DFT results

Q: What does r2SCAN with HSE06 band edges give for Ti vacancy in Ti3W(PO4)6 in R3 (site 3a at 0 0 0.22)?
A: The unpaired electrons (charge +4) is 2.

Q: What does r2SCAN with HSE06 band edges give for Mn on In's site in In6MoO12 in R-3?
A: The unpaired electrons (charge +4) is 2.

Q: What does r2SCAN with HSE06 band edges give for the Pt_Ge defect in zinc-blende GeSi?
A: The unpaired electrons (charge +2) is 0.00.

Task: estimate the r2SCAN with HSE06 band edges result for the V_Ge defect in titanite-type CaGe2O5 in C2/c, monoclinic (4e (0, 0.69, 0.25)).
Answer: unpaired electrons (charge +4) 4

Task: estimate the r2SCAN with HSE06 band edges result for the Ta_i defect in Bi7O18Ta3 in P1, triclinic.
Answer: unpaired electrons (charge +5) 0.00, unpaired electrons (charge +3) 0.00 and unpaired electrons (charge +1) 0.00

Q: What does r2SCAN with HSE06 band edges give for Ce vacancy in CeHf3O8 in P-1?
A: The unpaired electrons (charge +4) is 2.

Q: What does r2SCAN with HSE06 band edges give for the V_Sb defect in LaO6PdSb in P312, trigonal?
A: The unpaired electrons (charge +3) is 2.

Task: estimate the r2SCAN with HSE06 band edges result for the Al_C defect in C2Cs2Pt in P-3m1, trigonal.
Answer: unpaired electrons (charge +1) 2

Task: estimate the r2SCAN with HSE06 band edges result for the Mn_Ga defect in Lu3Ga5O12 garnet (24d site (0.38, 0, 0.25)).
Answer: unpaired electrons (charge +4) 0.00

Task: estimate the r2SCAN with HSE06 band edges result for Mn on Sb's site in Sr2YSbO6 in P21/c.
Answer: unpaired electrons (charge +2) 0.00

Q: What does r2SCAN with HSE06 band edges give for the B_i defect in B2BeNa2O5 in C2/c, monoclinic (remark: further charges may be stable)?
A: The unpaired electrons (charge +3) is 0.00, the unpaired electrons (charge +1) is 0.00, the unpaired electrons (charge 0) is 1 and the unpaired electrons (charge -1) is 0.00.

Task: estimate the r2SCAN with HSE06 band edges result for the Cl_O defect in Mo2O9Zn3 in P21/m, monoclinic (2e (0.58, 0.25, 0.16)).
Answer: unpaired electrons (charge -1) 0.00

Q: What does r2SCAN with HSE06 band edges give for the Nb_i defect in ferroelectric lithium niobate in R3c, rhombohedral?
A: The unpaired electrons (charge +1) is 0.00.

Q: What does r2SCAN with HSE06 band edges give for the O_i defect in α-PbO2-type titanium dioxide?
A: The unpaired electrons (charge +2) is 0.00, the unpaired electrons (charge +1) is 1, the unpaired electrons (charge 0) is 0.00 and the unpaired electrons (charge -2) is 0.00.

Q: What does r2SCAN with HSE06 band edges give for Sn vacancy in Ca2Al2Sn2O9 in Pbcn?
A: The unpaired electrons (charge +4) is 2.

Q: What does r2SCAN with HSE06 band edges give for La on W's site in La2W2O9 in P-1 (site 2i at 0.34 0.35 0.8)?
A: The unpaired electrons (charge -1) is 2.

Task: estimate the r2SCAN with HSE06 band edges result for interstitial Cu in ScF3 in Pm-3m.
Answer: unpaired electrons (charge +3) 2

Task: estimate the r2SCAN with HSE06 band edges result for Ta on Zr's site in BaZr2F10 in C2/c.
Answer: unpaired electrons (charge -1) 2

Task: estimate the r2SCAN with HSE06 band edges result for the Sr_Si defect in c-silicon.
Answer: unpaired electrons (charge -2) 0.00

Task: estimate the r2SCAN with HSE06 band edges result for O on F's site in Y(SeO3)F in P21/m.
Answer: unpaired electrons (charge +1) 0.00, unpaired electrons (charge 0) 1 and unpaired electrons (charge -1) 0.00

Q: What does r2SCAN with HSE06 band edges give for the Ni_W defect in MoO6W in Amm2, orthorhombic?
A: The unpaired electrons (charge 0) is 2.

Task: estimate the r2SCAN with HSE06 band edges result for the V_Zr defect in PZT 75/25 in P1, triclinic (site at 0.14 0.69 0.37, multiplicity 1, Wyckoff letter a).
Answer: unpaired electrons (charge +2) 0.00

Task: estimate the r2SCAN with HSE06 band edges result for Mg vacancy in Li4Ca2MgSi2N6 in C2/m.
Answer: unpaired electrons (charge +2) 2

Task: estimate the r2SCAN+rVV10 with HSE06 band edges result for the V_H defect in mercury(II) hydroxide nitrate in P21/c, monoclinic.
Answer: unpaired electrons (charge +1) 0.00, unpaired electrons (charge 0) 1 and unpaired electrons (charge -1) 0.00

Q: What does r2SCAN+rVV10 with HSE06 band edges give for Si on V's site in α-V2O5 in Pmmn?
A: The unpaired electrons (charge +1) is 0.00.

Q: What does r2SCAN+rVV10 with HSE06 band edges give for the Mg_Li defect in Li3S4TiTl in P-43m, cubic (remark: further charges may be stable)?
A: The unpaired electrons (charge -1) is 2.

Q: What does r2SCAN with HSE06 band edges give for the V_Sr defect in tetragonal strontium molybdate (remark: further charges may be stable)?
A: The unpaired electrons (charge +2) is 0.00.

Task: estimate the r2SCAN with HSE06 band edges result for the B_i defect in calcite-type scandium borate in R-3c, rhombohedral.
Answer: unpaired electrons (charge +3) 0.00, unpaired electrons (charge +1) 0.00 and unpaired electrons (charge -1) 0.00

Task: estimate the r2SCAN with HSE06 band edges result for the V_La defect in Al2La4O9 in P21/c, monoclinic (4e (0.17, 0.63, 0.57)) (remark: further charges may be stable).
Answer: unpaired electrons (charge +3) 2

Task: estimate the r2SCAN with HSE06 band edges result for Cs vacancy in Cs2I4O11 in P21/c (site 4e at 0.12 0.25 0.06).
Answer: unpaired electrons (charge 0) 1

Q: What does r2SCAN with HSE06 band edges give for the V_Nb defect in double perovskite DyNbO6Sr2?
A: The unpaired electrons (charge +3) is 2, the unpaired electrons (charge +2) is 1, the unpaired electrons (charge +1) is 2 and the unpaired electrons (charge 0) is 1.

Q: What does r2SCAN with HSE06 band edges give for the Co_Ta defect in holmium tantalate in C2/c, monoclinic?
A: The unpaired electrons (charge +2) is 4.